Calculated properties

| Crystal | Symmetry | Theory | ΔH_f [eV/atom] |
|---|---|---|---|
| CsCu3O2 | P-3m1 | DFT (r2SCAN) | -0.82 |
| MoCa3O6 | Ia-3 | r2SCAN+U | -2.85 |
| ZnY7S5 | Cmcm | DFT (r2SCAN) | -1.83 |
| NiLa2O4 | P4_2/ncm | r2SCAN+U | -3.04 |
| TaAcO4 | Pnma | r2SCAN+rVV10 | -3.57 |
| Ga3Pd4Cs | P4/mmm | r2SCAN+rVV10 | -0.43 |
| Sc2WN4 | Fd-3m | DFT (r2SCAN) | -1.41 |
| WCs3AsSe3 | Pnma | DFT (r2SCAN) | -0.99 |